Computed values

Within DD-PBE0 on r2SCAN geometries, Zn interstitial in a-SiOCN with 11% H (charge 0, mean over cells' lowest sites) (remark: not checked against measurements; the glass is a bond-switching model) is found to have an E_sol vs. isolated Zn atom of -0.77 eV.
Within r2SCAN+rVV10 on r2SCAN geometries, Ir_i in amorphous Na2Si2O5 (charge +3, Fermi level at mid-gap, mean over cells' lowest sites) (remark: not checked against measurements; a learned potential made the glass) is found to have a solution energy referenced to bulk Ir of 4.93 eV and an E_sol vs. isolated Ir atom of -2.64 eV.
Within r2SCAN+rVV10 on rescaled r2SCAN geometries, Ar bound to the Al vacancy in cubic rhodium aluminide (RhAl) [Pm-3m] (Ar next to 8 Rh and 6 Al, including the vacancy's formation, Ar taken from Ar gas, removed Al referred to the pure element) (remark: not checked against measurements) is found to have a solution energy E_sol excluding zero-point energy of 8.26 eV and an energy of solution corrected for zero-point vibrations using r2SCAN frequencies of 8.31 eV.
Within optB86b-vdW on r2SCAN geometries, Be on W's site in WSi2 [I4/mmm] (rich limits set by the pure elements or spontaneous vacancies, ignoring other compounds) (remark: not checked against measurements; may not be converged with the cell's size) is found to have a heat of solution of bulk beryllium at the W-rich limit of 3.42 eV and a heat of solution of bulk beryllium at the Si-rich limit of 2.50 eV.